DFT results

Calculations on n-type conduction in CuGa2AsTe2 (No. 119) with r²SCAN with spin–orbit coupling (remark: The undoped crystal's own electrons and holes change the coefficient by 10 μV/K or more up to 10¹⁸ per cm³ at 600 K and up to 10¹⁹ at 900 K, and the second set's often at heavier doping and lower temperature too. Those values hang on the gap, and on giving electrons and holes the same relaxation time. r2SCAN usually makes a gap too narrow. HSE06 gives these bands a gap of 0.77 eV) yield a Seebeck coefficient (1e+18 cm⁻³ doping, 300 K) of -184 uV/K, a Seebeck coefficient (1e+19 cm⁻³ doping, 300 K) of -151 uV/K and a Seebeck coefficient (1e+20 cm⁻³ doping, 300 K) of -92 uV/K.

With HSE06 with spin–orbit coupling, we obtain for n-type conduction in CuC3N3H4Br (No. 2) a Seebeck coefficient (1e+18 cm⁻³ doping, 300 K) of -693 uV/K, a Seebeck coefficient (1e+19 cm⁻³ doping, 300 K) of -495 uV/K, a Seebeck coefficient (1e+20 cm⁻³ doping, 300 K) of -300 uV/K and a Seebeck coefficient (1e+21 cm⁻³ doping, 300 K) of -123 uV/K.

With HSE06 with spin–orbit coupling, we obtain for electrons in BeZnGe2As4 (I-42m) a Seebeck coefficient (1e+18 cm⁻³ doping, 300 K) of -298 uV/K, a Seebeck coefficient (1e+19 cm⁻³ doping, 300 K) of -124 uV/K and a Seebeck coefficient (1e+20 cm⁻³ doping, 300 K) of -39 uV/K.

Calculations on holes in BeAs2 (C2/c) with r²SCAN with spin–orbit coupling (remark: The undoped crystal's own electrons and holes change the coefficient by 10 μV/K or more up to 10¹⁸ per cm³ at 600 K and up to 10¹⁹ at 900 K, and the second set's often at heavier doping and lower temperature too. Those values hang on the gap, and on giving electrons and holes the same relaxation time. r2SCAN usually makes a gap too narrow. HSE06 gives these bands a gap of 0.92 eV) yield a Seebeck coefficient (1e+18 cm⁻³ doping, 300 K) of 345 uV/K, a Seebeck coefficient (1e+19 cm⁻³ doping, 300 K) of 185 uV/K, a Seebeck coefficient (1e+20 cm⁻³ doping, 300 K) of 87 uV/K and a Seebeck coefficient (1e+21 cm⁻³ doping, 300 K) of 35 uV/K.

With r²SCAN with spin–orbit coupling, we obtain for positive charge carriers (holes) in copper scandium sulfide (CuSc5S8) (No. 216) (remark: The undoped crystal's own electrons and holes change the coefficient by 10 μV/K or more up to 10¹⁸ per cm³ at 900 K, and the second set's often at heavier doping and lower temperature too. Those values hang on the gap, and on giving electrons and holes the same relaxation time. r2SCAN usually makes a gap too narrow. HSE06 gives these bands a gap of 2.09 eV) a Seebeck coefficient (1e+18 cm⁻³ doping, 300 K) of 705 uV/K, a Seebeck coefficient (1e+19 cm⁻³ doping, 300 K) of 508 uV/K, a Seebeck coefficient (1e+20 cm⁻³ doping, 300 K) of 314 uV/K and a Seebeck coefficient (1e+21 cm⁻³ doping, 300 K) of 136 uV/K.

Calculations on positive charge carriers (holes) in KZn2(BO3)Br2 (No. 155) with r²SCAN with spin–orbit coupling yield a Seebeck coefficient (1e+18 cm⁻³ doping, 300 K) of 676 uV/K, a Seebeck coefficient (1e+19 cm⁻³ doping, 300 K) of 478 uV/K, a Seebeck coefficient (1e+20 cm⁻³ doping, 300 K) of 280 uV/K and a Seebeck coefficient (1e+21 cm⁻³ doping, 300 K) of 94 uV/K.

With r²SCAN with spin–orbit coupling, we obtain for n-type conduction in Ba2SiSe3S (No. 11) a Seebeck coefficient (1e+18 cm⁻³ doping, 300 K) of -538 uV/K, a Seebeck coefficient (1e+19 cm⁻³ doping, 300 K) of -342 uV/K, a Seebeck coefficient (1e+20 cm⁻³ doping, 300 K) of -159 uV/K and a Seebeck coefficient (1e+21 cm⁻³ doping, 300 K) of -52 uV/K.

Calculations on n-type conduction in hexagonal lanthanum oxysulfide with r²SCAN with spin–orbit coupling yield a Seebeck coefficient (1e+18 cm⁻³ doping, 300 K) of -577 uV/K, a Seebeck coefficient (1e+19 cm⁻³ doping, 300 K) of -381 uV/K, a Seebeck coefficient (1e+20 cm⁻³ doping, 300 K) of -203 uV/K and a Seebeck coefficient (1e+21 cm⁻³ doping, 300 K) of -96 uV/K.